Computed values

rev-vdW-DF2 gives Ir(acac)3 adsorbed on Ir(211) precovered with 5.5 CH3 per nm² (1.82 nm² cell, acac: acetylacetonate) a shortest bond from adsorbate C to surface Ir of 2.14 Å, a shortest bond from adsorbate O to surface Ir of 2.11 Å, a longest C-C bond length within the adsorbate of 1.50 Å, a longest Ir-O bond length within the adsorbate of 2.04 Å and a longest C-O bond length within the adsorbate of 1.41 Å.